single oxygen vacancy with 2 extra F near the amorphous SiO2/amorphous InGaZnO4 heterointerface (model 2), 1.2 Å into the amorphous InGaZnO4 from interface 1 by r²SCAN (remark: one site in one model; the defect moves or rebonds away from this site; a nearby site is lower; a lower structure may be missing; not checked against measurements) → Eb (positive = bound) vs. 2 isolated interstitial F atoms 7.0 Å into a-InGaZnO4, EF at the VBM of a-InGaZnO4 1.67 eV, Eb (positive = bound) vs. 2 isolated interstitial F atoms 7.0 Å into a-InGaZnO4, EF at midgap of a-InGaZnO4 2.76 eV, energy gained by binding 2 separate interstitial F atoms from 7.0 Å into a-InGaZnO4 (positive if bound), EF at the bottom of the a-InGaZnO4 conduction band 2.76 eV